Calculated properties

We ran DFT (PBEsol) on CuAl₂Se₄ (I4̄2m) and found that its bulk modulus B0 is 43 GPa.
When ThPbI₂Br₄ (Cc) is calculated with DFT (r2SCAN), the E_f is -1.62 eV atom⁻¹.